Within DFT (r2SCAN), HfPdAu in I4mm is found to have an absorption cross section per unit volume of a small sphere in water from 400 to 700 nm of 8.9 μm²/μm³ and an absorption cross section per unit volume of a small sphere in water from 700 to 1350 nm of 7.8 μm²/μm³.

Within DFT (r2SCAN), Hf₄CO in P2₁/c is found to have an absorption cross section per unit volume of a small sphere in water from 400 to 700 nm of 17 μm²/μm³ and an absorption cross section per unit volume of a small sphere in water from 700 to 1350 nm of 6.5 μm²/μm³.

Within r²SCAN+rVV10, Ca₃Y₃ScSe₈ in R-3m is found to have an absorption cross section per unit volume of a small sphere in water from 400 to 700 nm of 2.3 μm²/μm³ and an absorption cross section per unit volume of a small sphere in water from 700 to 1350 nm of 20 μm²/μm³.

Within r²SCAN+rVV10, RhZr₂Te₄ in C2/m is found to have an absorption cross section per unit volume of a small sphere in water from 400 to 700 nm of 18 μm²/μm³ and an absorption cross section per unit volume of a small sphere in water from 700 to 1350 nm of 6.9 μm²/μm³.

Within DFT (r2SCAN), ZrNb₃In₂C₂ in P3m1 is found to have an absorption cross section per unit volume of a small sphere in water from 400 to 700 nm of 11 μm²/μm³ and an absorption cross section per unit volume of a small sphere in water from 700 to 1350 nm of 5.3 μm²/μm³.

Within DFT (r2SCAN), MgPtAu in Cmcm is found to have an absorption cross section per unit volume of a small sphere in water from 400 to 700 nm of 19 μm²/μm³ and an absorption cross section per unit volume of a small sphere in water from 700 to 1350 nm of 5.0 μm²/μm³.

Within r²SCAN+rVV10, ordered BiSb₀.₅As₀.₅ in R-3m is found to have an absorption cross section per unit volume of a small sphere in water from 400 to 700 nm of 1.8 μm²/μm³ and an absorption cross section per unit volume of a small sphere in water from 700 to 1350 nm of 0.43 μm²/μm³.

Zr₂IrPt₃Si₄ in P-4m2 was studied in DFT (r2SCAN), where its absorption cross section per unit volume of a small sphere in water from 400 to 700 nm equals 10 μm²/μm³ and its absorption cross section per unit volume of a small sphere in water from 700 to 1350 nm equals 3.2 μm²/μm³.

SrMgIn₂ in Pnma was studied in DFT (r2SCAN), where its absorption cross section per unit volume of a small sphere in water from 400 to 700 nm equals 12 μm²/μm³ and its absorption cross section per unit volume of a small sphere in water from 700 to 1350 nm equals 2.9 μm²/μm³.

Ca₂MgAuN in P4/mmm was studied in DFT (r2SCAN), where its absorption cross section per unit volume of a small sphere in water from 400 to 700 nm equals 22 μm²/μm³ and its absorption cross section per unit volume of a small sphere in water from 700 to 1350 nm equals 21 μm²/μm³.

Within DFT (r2SCAN), BaMg₆Sn₂ in P4/mmm is found to have an absorption cross section per unit volume of a small sphere in water from 400 to 700 nm of 13 μm²/μm³ and an absorption cross section per unit volume of a small sphere in water from 700 to 1350 nm of 3.7 μm²/μm³.

Y₂Ni₁₂P₇ in P-6 was studied in DFT (r2SCAN), where its absorption cross section per unit volume of a small sphere in water from 400 to 700 nm equals 18 μm²/μm³ and its absorption cross section per unit volume of a small sphere in water from 700 to 1350 nm equals 6.3 μm²/μm³.